First-principles data

| Compound | Space group | Functional | Mean Mg-site bond distance (CN = 6) [angstrom] |
|---|---|---|---|
| monoclinic Mg5Se2Te3 | C2/m | DFT-r2SCAN | 2.886 |
| monoclinic Pb6MgZnSe8 | P2/m | DFT-PBE | 2.842 |
| monoclinic CuMgS2 | C2/m | DFT-PBEsol | 2.585 |